| Crystal | Space group | System | Method | Remark | Result |
|---|---|---|---|---|---|
| monoclinic Ga3 N1 Sb2 | Cm | - | GGA-PBEsol | - | maximum zone-centre vibrational frequency of the computational cell 581.5 cm^-1 |
| HfV3Pt4 | I4mm | - | PET-OMAD-S (machine-learned potential) | - | maximum zone-centre vibrational frequency of the computational cell 261.5 cm^-1 |
| monoclinic Cl4 F2 K1 Rb1 Si1 | Cm | - | SevenNet-0 (machine-learned potential) | - | maximum zone-centre vibrational frequency of the computational cell 931.5 cm^-1; Rb₂SiF₂Cl₄–K₂SiF₂Cl₄ mixing energy (C2/m endmembers as reference) 2.001 meV/atom |
| orthorhombic Co1 Fe1 Ni1 Pt1 | Pmmm | - | PET-OMat-S (machine-learned potential) | - | maximum zone-centre vibrational frequency of the computational cell 272.1 cm^-1; FeCoNi₂–FeCoPt₂ mixing energy (P4/mmm endmembers as reference) -24.38 meV/atom |
| orthorhombic iron vanadate | F222 | same cell size and shape as FeNbO₄ | PET-OMat-S (machine-learned potential) | - | maximum zone-centre vibrational frequency of the computational cell 657.5 cm^-1 |
| orthorhombic Ba1 Ca1 F6 Sr1 | Imm2 | - | r2SCAN meta-GGA | - | maximum zone-centre vibrational frequency of the computational cell 348.9 cm^-1; Ba₂CaF₆–Sr₂CaF₆ mixing energy (Immm endmembers as reference) 9.630 meV/atom |
| Si2CGe | Fmm2 | - | GGA-PBEsol | doubtful: differences from other cells or methods may come from unequal k-meshes, smearings or other settings | maximum zone-centre vibrational frequency of the computational cell 688.8 cm^-1 |
| monoclinic S1 Se1 Zn2 | Cm | - | r2SCAN meta-GGA | - | maximum zone-centre vibrational frequency of the computational cell 316.2 cm^-1; ZnS–ZnSe mixing energy (P63mc endmembers as reference) 5.599 meV/atom |
| tetragonal tellurium dioxide | P4₂/mbc | - | rVV10 | - | maximum zone-centre vibrational frequency of the computational cell 742.6 cm^-1 |
| Mg3Zn2S3Se2 | Cm | - | PBE0 | - | maximum zone-centre vibrational frequency of the computational cell 363.4 cm^-1 |
| orthorhombic H1 S2 Y1 | Pmn2₁ | - | HSE06+D3 | - | maximum zone-centre vibrational frequency of the computational cell 2677 cm^-1 |
| triclinic Ba4 Cd1 | P1̄ | - | MACE-MPA-0 (machine-learned potential) | - | maximum zone-centre vibrational frequency of the computational cell 84.81 cm^-1 |